Calculated properties

* S solute at the Σ13 (431)/[-111] symmetrical tilt grain boundary of bcc Mo, areal solute density 1/1.01 nm⁻²: r²SCAN (remark: not checked against measurements) solute energy at the most stable free-surface site on either side of the fracture, relative to substitutional solution in bulk Mo (negative = segregates) -4.70 eV